cubic gallium arsenide, silicon incorporated on the arsenic sublattice, defect charge of -1 by DFT (r2SCAN) => Si–Ga distance to the 4 nearest Ga neighbors 2.38 angstrom, Si–Ga stretching force constant for the 4 nearest Ga neighbors 7.8 eV/Å²